Computed values

When a Cl atom (in ClMoO2; bonded to Mo) of the adsorbed product of the step MoO2Cl2 → MoO2Cl* + Cl* on clean (-111)-oriented monoclinic ZrO2 surface (adsorbate coverage of 0.75 per nm²) is calculated with PBEsol ΔSCF on r2SCAN+rVV10 geometries (remark: its lab check passed, but had no case like this; the product may have lower forms), the core-level Cl 2p3/2 binding energy (from the vacuum level of the adsorbate-free surface, calibrated to one measured line) is 204.67 eV.
When the gas-phase reaction AlH(CH3)I → Al(CH3)I + H is calculated with RPBE//PBE0-D3(BJ) (remark: not checked against measurements), the reaction enthalpy at 298 K is 313.2 kJ/mol.
We ran r2SCAN on an H atom (neighbours In at 1.72 Å (which has 4 O); nearest O at 2.46 and 2.97 Å) at interstitial H (charge -1; as H on metal; nearest metals In at 1.7 Å, Zn at 2.7 Å, In at 2.7 Å, Zn at 3.9 Å and Ga at 3.9 Å) in amorphous InGaZnO4 of low density (5.53 g/cm³) (remark: such values missed their lab check, which had only other elements; a learned potential made the glass; usually not the lowest form at this charge; includes a lasting rearrangement of the glass) and found that its quadrupole coupling C_Q of ²H is 0.056 MHz and its field-gradient asymmetry η is 0.06.
We ran B3LYP-D4/C-PCM on the second transition state in the aqueous cleavage of the Ge-Ge bond of GeH(GeH3)(SiH3)-GeH3 (a cluster model of SiGe) by F⁻ (3 further explicit waters, etchant at 1 mol/L, direct path with no adduct; at this point: Ge-O forms and H transfer) and found that its Ge-Ge distance (bond to the leaving group) is 4.295 Å, its magnitude of the imaginary frequency is 1374 cm-1, its Ge-O distance (forming bond) is 2.147 Å and its angle between the forming bond and the bond to the leaving group is 43 degrees.
We ran PBEsol on Na migration by the interstitial mechanism in zinc-blende GaP (F-43m) (path: the lowest for long-range travel, charge +1) (remark: a rival form or path lies close; not checked against measurements) and found that its lowest principal value of the saddle's elastic dipole less the ground state's orientation average (positive if it expands the crystal) is -3.6 eV, its middle principal value of the saddle's elastic dipole less the ground state's orientation average (positive if it expands the crystal) is 5.7 eV and its highest principal value of the saddle's elastic dipole less the ground state's orientation average (positive if it expands the crystal) is 5.7 eV.
We ran ωB97M-V//r2SCAN+rVV10 on the etch step *Ga + *AsH2 + HCl(g) → *Ga-Cl + AsH3(g) (HCl turning AsH2 into AsH3; once the site has reacted with 1 HCl) on GaAs(110), with one OH on each top Ga and one H on each top As (1.35 nm² cell) (remark: not checked against measurements; a better way to the gas may need less; a surface atom is also pulled from its site; the surface is metastable, as it has a lower form) and found that its desorption energy of the gaseous product is 0.11 eV.
We ran r2SCAN on Cd_Al in wurtzite aluminum nitride (#186) (most stable configuration of each charge state) (remark: not checked against measurements) and found that its relaxation volume (charge +1, Fermi level at the valence band top) is 10.1 Å³, its relaxation volume (charge +1, Fermi level at the conduction band bottom) is 16.8 Å³, its slope of the formation energy with tensile biaxial strain in the (001) plane (charge +1, Fermi level at the valence band top) is -125 meV/%, its slope of the formation energy with tensile strain under uniaxial stress along [100] (charge +1, Fermi level at the valence band top, minimum over orientations) is -83 meV/% and its slope of the formation energy with tensile strain under uniaxial stress along [100] (charge +1, Fermi level at the valence band top, maximum over orientations) is -26 meV/%.
When the etch step (*Si)2(*SiH)GeF + HF(g) + H2O(g) → (*Si)(*SiH)GeF2 + *SiH + H2O(g) (HF breaking the Ge-Si back bond, with H2O as the proton's relay; Ge in place of the reacting Si atom) on Si(100)-(2×1), with one H on each dimer atom (1.18 nm² cell) is calculated with transition-state theory on HSE06-D3(BJ)//r2SCAN+rVV10 (remark: r2SCAN+rVV10 missed its lab check on barriers), the log10 of the rate constant of crossing the barrier in s⁻¹ (from the adsorbed state, 25 °C) is -20.1, the log10 of the rate constant of crossing the barrier in s⁻¹ (from the adsorbed state, 250 °C) is -6.5 and the log10 of the rate constant of crossing the barrier in s⁻¹ (from the adsorbed state, 600 °C) is 0.8.
When HCO on CH2CHCH2-precovered Rh(111) (3.0 CH2CHCH2/nm²) (in-plane cell area 1.01 nm²) is calculated with r2SCAN+rVV10//rev-vdW-DF2 (remark: the same calculation in rev-vdW-DF2 missed its lab check on clean surfaces; the slab's lower magnetic state isn't used), the formation energy (against CH4(g), H2O(g) and H2(g)) is 1.20 eV.
When aqueous Si–O hydrolysis (cluster: Si(OSiH3)F2-OSiH3, model for: SiO2, reagent: H2O, assisting species: H3PO4) (3 added explicit waters, c(etchant) = 1 mol/L, along the associative path) is calculated with ωB97M-V/SMD//B3LYP-D4 (remark: this method missed its lab check; in ωB97M-V/SMD it lies below a neighboring minimum, so is no barrier from that side), the Gibbs energy of the second transition state relative to the separated reactants (H transfer, 25 °C) is 43.8 kJ/mol, the Gibbs energy of the third transition state relative to the separated reactants (H transfer, 25 °C) is 45.9 kJ/mol and the Gibbs energy of the fourth transition state relative to the separated reactants (Si-O breaks, 25 °C) is 55.7 kJ/mol.
We ran optB88-vdW on rev-vdW-DF2 geometries on an ordered monolayer of the thiol C12H26S (R-SH → RS* + ½ H2, R = dodecyl) on Ir(111) (clean surface) (3.93 molecules/nm², 1 per cell) (remark: this kind of calculation missed its lab check; such changes were mostly too negative; noisy by about 0.05 eV) and found that its change in work function on coating is -1.94 eV.
When the CH3C(O)OOH + Si(GeH3)(OSiH3)3 reaction yielding CH3COOH + Si(OGeH3)(OSiH3)3 in water (purely implicit solvation in pure water, undissociated molecules at 1 M) is calculated with PBE0-D3(BJ)/SMD//B3LYP-D4 (remark: checked against only a few measurements), the Gibbs energy of reaction at 25 °C is -454.6 kJ/mol.